Computed values

Crystal  Case  Method  Hirshfeld charge of the C atom (in the top atomic layer) [e]  Hirshfeld charge of the C atom (in the second atomic layer) [e]  Hirshfeld charge of the C atom (in the third atomic layer (between the dimer rows)) [e]  Hirshfeld charge of the C atom (in the third atomic layer (under a dimer row)) [e]  Hirshfeld charge of the C atom (in the fourth atomic layer (between the dimer rows)) [e]  Hirshfeld charge of the C atom (in the fourth atomic layer (under a dimer row)) [e]
clean Si(001)-2×1, calculated in a cell of four dimers  neutral C atom on Si's site, 1.18 nm² cell  r²SCAN+rVV10  -0.31  -0.28  -0.25  -0.28  -0.25  -0.27